Calculated properties

InGaZnO4 in the amorphous state, O atom (bonded to 2 In, 1 Ga and 1 Zn at 1.80 to 2.37 Å), melt-quench model no. 7, without defects
functional: r²SCAN with semicore states
remark: such values missed their lab check; a learned potential made the glass; the sign means little, as η is near 1
quadrupole coupling C_Q of ¹⁷O: -3.53 MHz